Simulation summary

## aqueous oxidation of the Si-Ge bond of SiH2(GeH3)-GeH3 (a cluster model of SiGe) by peracetic acid with HF, 3 further explicit waters, etchant at 1 mol/L, its parts already together, one-step oxidation
LC-ωPBE-D3(BJ)/SMD//B3LYP-D4 results
remark: this method missed its lab check; the change with temperature is unreliable; ωB97M-V's barriers for Ge and SiGe are far above those from measured etch rates
log10 k (Eyring, per bond, k in s⁻¹, 80 °C, 1 M preassociated etchant): -8.8

## aqueous cleavage of the Si-O bond of Si(CH(CH3)2)(OH)2-OSiH3 (a cluster model of a low-k film or a silane's monolayer) by water, 3 further explicit waters, in pure water, associative path
PBE0-D3(BJ)/SMD//B3LYP-D4 results
remark: this method missed its lab check; the change with temperature is unreliable
log10(k_Eyring/s⁻¹) per bond at 80 °C in pure water: -4.7
log10(k_Eyring/s⁻¹) per bond at 160 °C in pure water: -3.3